Simulation summary

Cr on Hf's site in amorphous HfSiO4 (mean over sites) was studied in HSE06 (remark: this method missed its lab check; a learned potential made the glass), where its vertical level above valence band (charge 0 to -1) equals 3.98 eV, its vertical level below conduction band (charge 0 to -1) equals 1.96 eV, its vertical level above valence band (charge -1 to 0) equals 0.96 eV, its vertical level below conduction band (charge -1 to 0) equals 4.98 eV, its vertical level above valence band (charge -2 to -1) equals 2.72 eV and its vertical level below conduction band (charge -2 to -1) equals 3.22 eV.